Calculated properties

We ran VASP (tuned hybrid, single points) on a hole in MgO and found that its optical depth is 1.82 eV.